A neutral ruthenium-on-thorium antisite defect (Ru_Th) in ThRu2 (space group I41/amd, #141) (under +1% of biaxial strain in the (001) plane, 24-atom cell) was studied in DFT-PBEsol, where its average outward displacement of the defect's nearest neighbors equals -0.114 Å and its maximum host-atom displacement Δr_max equals 0.218 Å.
Within DFT-PBEsol, a neutral Ru-on-Mn antisite in MnRu3 (space group P63/mmc) (24-atom cell) is found to have an average outward displacement of the defect's nearest neighbors of 0.022 Å and a maximum host-atom displacement Δr_max of 0.027 Å.
Within DFT-PBE, a neutral mercury-on-cadmium antisite defect (Hg_Cd) (next to 1 S and 3 Se) in Cd2HgS2Se (space group P3m1, #156) (24-atom cell) is found to have an average outward displacement of the defect's nearest neighbors of 0.029 Å and a maximum host-atom displacement Δr_max of 0.032 Å.
Within DFT-PBE, a neutral P-on-Al antisite in GaAlP2 (space group R3m) (28-atom cell) is found to have an average outward displacement of the defect's nearest neighbors of 0.047 Å and a maximum host-atom displacement Δr_max of 0.089 Å.
Within DFT-PBE, a neutral tungsten vacancy defect (Vac_W) (site 2 of 2) in ordered Mg0.5Zn0.5WO4 (space group P2, #3) (24-atom cell) is found to have an average outward displacement of the defect's nearest neighbors of 0.204 Å and a maximum host-atom displacement Δr_max of 0.364 Å.
Within DFT-PBEsol, a neutral sulfur vacancy defect (Vac_S) in zirconium carbosulfide MAX phase (32-atom cell) is found to have an average outward displacement of the defect's nearest neighbors of 0.007 Å and a maximum host-atom displacement Δr_max of 0.026 Å.
Within DFT-PBE, a neutral Zn vacancy in MgZnO2 (space group P-4m2) (32-atom cell) is found to have an average outward displacement of the defect's nearest neighbors of 0.255 Å and a maximum host-atom displacement Δr_max of 0.257 Å.
Within DFT (r2SCAN), a neutral copper vacancy defect (Vac_Cu) (site 2 of 2) in ordered CuAl0.5Ga0.5S2 (space group I-4, #82) (32-atom cell) is found to have an average outward displacement of the defect's nearest neighbors of -0.055 Å and a maximum host-atom displacement Δr_max of 0.077 Å.
A neutral indium vacancy defect (Vac_In) in ZB indium phosphide (32-atom cell) was studied in DFT-PBE, where its average outward displacement of the defect's nearest neighbors equals -0.140 Å and its maximum host-atom displacement Δr_max equals 0.140 Å.
A neutral molybdenum vacancy defect (Vac_Mo) (site 2 of 4) in ordered MoS0.25Se0.25Te1.5 (space group P3m1, #156) (36-atom cell) was studied in r²SCAN+rVV10, where its average outward displacement of the defect's nearest neighbors equals -0.090 Å and its maximum host-atom displacement Δr_max equals 0.114 Å.
A neutral Li vacancy (next to 1 Cd, 6 Li and 7 Mg) in Li4Mg3Cd (space group R-3m) (32-atom cell) was studied in DFT (LDA), where its average outward displacement of the defect's nearest neighbors equals -0.027 Å and its maximum host-atom displacement Δr_max equals 0.198 Å.
A neutral oxygen vacancy defect (Vac_O) (site 1 of 2) in PdCu2O4 (space group C2/c, #15) (28-atom cell) was studied in DFT-PBEsol, where its average outward displacement of the defect's nearest neighbors equals -0.023 Å and its maximum host-atom displacement Δr_max equals 0.335 Å.
Within DFT-PBE, a neutral carbon vacancy defect (Vac_C) (site 1 of 3) in LiBC5 (space group Amm2, #38) (28-atom cell) is found to have an average outward displacement of the defect's nearest neighbors of 0.083 Å and a maximum host-atom displacement Δr_max of 0.169 Å.
A neutral As vacancy in CaCo2As2 (space group I4/mmm) (25-atom cell) was studied in DFT-PBEsol, where its average outward displacement of the defect's nearest neighbors equals 0.014 Å and its maximum host-atom displacement Δr_max equals 0.108 Å.
Within DFT-PBE, a neutral N vacancy (6-fold site) in Zn3BN3 (space group P4/mmm) (28-atom cell) is found to have an average outward displacement of the defect's nearest neighbors of -0.009 Å and a maximum host-atom displacement Δr_max of 0.100 Å.
A neutral nitrogen vacancy defect (Vac_N) (next to 3 In and 3 Sc) in ordered Sc0.5In0.5N (space group R-3m, #166) (32-atom cell) was studied in DFT-PBE, where its average outward displacement of the defect's nearest neighbors equals 0.037 Å and its maximum host-atom displacement Δr_max equals 0.093 Å.
Within DFT (r2SCAN), a neutral zirconium vacancy defect (Vac_Zr) in ordered Zr0.2Ti0.8N (space group R-3m, #166) (40-atom cell) is found to have an average outward displacement of the defect's nearest neighbors of 0.038 Å and a maximum host-atom displacement Δr_max of 0.081 Å.
Within DFT-PBE, a neutral sulfur vacancy defect (Vac_S) (site 1 of 5) in Cu6SeS5 (space group P3m1, #156) (36-atom cell) is found to have an average outward displacement of the defect's nearest neighbors of 0.395 Å and a maximum host-atom displacement Δr_max of 0.595 Å.
A neutral sodium vacancy defect (Vac_Na) (next to 6 Li, 3 Se and 1 Te) in ordered NaLiTe0.5Se0.5 (space group R3m, #160) (24-atom cell) was studied in DFT-PBEsol, where its average outward displacement of the defect's nearest neighbors equals -0.202 Å and its maximum host-atom displacement Δr_max equals 0.597 Å.
A neutral nickel vacancy defect (Vac_Ni) (next to 4 Mn and 8 Ni) in Mn2PtNi5 (space group P4/mmm, #123) (32-atom cell) was studied in DFT-PBEsol, where its average outward displacement of the defect's nearest neighbors equals -0.018 Å and its maximum host-atom displacement Δr_max equals 0.043 Å.
Within DFT-PBEsol, a neutral silicon vacancy defect (Vac_Si) (site 4 of 4) in ordered Zr0.5Ti0.5Si2 (space group Amm2, #38) (54-atom cell) is found to have an average outward displacement of the defect's nearest neighbors of -0.029 Å and a maximum host-atom displacement Δr_max of 0.093 Å.
A neutral zirconium vacancy defect (Vac_Zr) in ordered Hf0.5Zr0.5SeTe (space group P2/m, #10) (24-atom cell) was studied in PBE+D3(BJ), where its average outward displacement of the defect's nearest neighbors equals -0.152 Å and its maximum host-atom displacement Δr_max equals 0.367 Å.
Within DFT-PBE, a neutral silicon vacancy defect (Vac_Si) in TaSiC2 (space group P3m1, #156) (36-atom cell) is found to have an average outward displacement of the defect's nearest neighbors of 0.402 Å and a maximum host-atom displacement Δr_max of 0.421 Å.
Within DFT-PBEsol, a neutral iridium-on-silicon antisite defect (Ir_Si) in iridium monosilicide (space group P213, #198) (32-atom cell) is found to have an average outward displacement of the defect's nearest neighbors of 0.035 Å and a maximum host-atom displacement Δr_max of 0.190 Å.